First-principles data

PaCrO4 in Pbcn, #60 / r²SCAN+U / AFM ordering temperature (T_N) 10 K / T_ord (mean field) 20 K / Θ_CW -15 K / magnon band width 3.7 meV / fastest spin-wave speed 1.2 km s⁻¹ / lowest magnon velocity 0.80 km s⁻¹